[DD-r2SCAN] 4H-SiC, N interstitial (N_i), spin state with total moment 1 μB for defect charge +2 and 0 μB for defect charge +1 (remark: such barriers missed their lab check, and real ones can be far lower): classical capture barrier from the configuration-coordinate curves (hole capture at charge +1) = 0.03 eV, Marcus capture barrier (hole capture at charge +1) = 0.04 eV
[r²SCAN] hexagonal GaN, Mn-on-Ga substitution complexed with the Ga vacancy (MnGa–VGa), spin state with total moment 3 μB for defect charge -2 and 4 μB for defect charge -3 (remark: such barriers missed their lab check, and real ones can be far lower): classical capture barrier from the configuration-coordinate curves (electron capture at charge -2) = 0.07 eV, Marcus capture barrier (electron capture at charge -2) = 0.06 eV, Marcus capture barrier (hole capture at charge -3) = 1.09 eV
[HISS] β-Si3N4 (P63/m), antisite Si on the N sublattice complexed with the N vacancy (SiN–VN), N sites: CN = 3 to Si, d_avg = 1.73 Å, and CN = 3 to Si, d_avg = 1.74 Å, M = 1 μB (q = +3), 0 μB (q = +2) (remark: the pair isn't bound at some charges; such barriers missed their lab check, and real ones can be far lower): classical capture barrier from the configuration-coordinate curves (hole capture at charge +2) = 0.02 eV, Marcus capture barrier (hole capture at charge +2) = 0.02 eV
[r²SCAN] β-Ga2O3, Tc on Ga's site, on the Ga site with 6 O neighbours at a mean 2.00 Å, net spin 2 μB at charge +2 and 3 μB at charge +1 (remark: the host also self-traps holes; such barriers missed their lab check, and real ones can be far lower): classical capture barrier from the configuration-coordinate curves (hole capture at charge +1) = 0.07 eV
[DD-r2SCAN] monoclinic HfO2, Be-on-Hf substitution (BeHf), spin magnetic moments of 0 and 1 μB in charge states 0 and -1, respectively, metastable in charge state 0 (remark: it has rearranged away from the named sites; the same atoms are lower as another defect; a lower electronic state was found; one charge is never the lowest (negative U); the host also self-traps holes; such barriers missed their lab check, and real ones can be far lower): classical capture barrier from the configuration-coordinate curves (hole capture at charge -1) = 0.35 eV
[DD-r2SCAN] quartz (SiO2) (P3221), native Si interstitial (Si_i), spin state with total moment 1 μB for defect charge +3 and 0 μB for defect charge +2 (remark: one charge is never the lowest (negative U); an unsure charge correction; such barriers missed their lab check, and real ones can be far lower): classical capture barrier from the configuration-coordinate curves (hole capture at charge +2) = 0.17 eV, Marcus capture barrier (hole capture at charge +2) = 0.18 eV
[DD-r2SCAN] InGaZnO4 (P2/m), Ag-on-Ga substitution (AgGa), no cation disorder, net spin moment per supercell 1 μB in charge state +1 and 0 μB in charge state 0 (remark: from an extrapolated curve; such barriers missed their lab check, and real ones can be far lower): classical capture barrier from the configuration-coordinate curves (electron capture at charge +1) = 1.03 eV
[HISS] diamond-cubic Ge (Fd-3m), Ti on a lattice site (TiGe), spin magnetic moments of 1 and 2 μB in charge states -1 and -2, respectively, metastable in charge state -1 (remark: it has rearranged away from the named sites; a lower state was found; this level is far from its measurements; such barriers missed their lab check, and real ones can be far lower): classical capture barrier from the configuration-coordinate curves (electron capture at charge -1) = 0.01 eV, Marcus capture barrier (electron capture at charge -1) = 0.01 eV
[DD-r2SCAN] zinc-blende Si0.5Ge0.5, Rh-on-Si substitution (RhSi), ordered alloy, total magnetic moment 1 μB for q = 0 and 0 μB for q = -1 (remark: the same atoms are lower as another defect; from an extrapolated curve; such barriers missed their lab check, and real ones can be far lower): classical capture barrier from the configuration-coordinate curves (electron capture at charge 0) = 0.03 eV, classical capture barrier from the configuration-coordinate curves (hole capture at charge -1) = 0.84 eV
[r²SCAN] diamond cubic Si (Fd-3m), Sc on Si's site, net spin 0 μB at charge +1 and 1 μB at charge 0, in a metastable form at charge +1 (remark: one charge would lose its carrier to a band; such barriers missed their lab check, and real ones can be far lower): classical capture barrier from the configuration-coordinate curves (hole capture at charge 0) = 0.11 eV, Marcus capture barrier (hole capture at charge 0) = 0.11 eV
[HISS] alpha-Al2O3, Cd-on-Al substitution (CdAl), spin state with total moment 1 μB for defect charge 0 and 0 μB for defect charge -1 (remark: from an extrapolated curve; such barriers missed their lab check, and real ones can be far lower): classical capture barrier from the configuration-coordinate curves (hole capture at charge -1) = 0.14 eV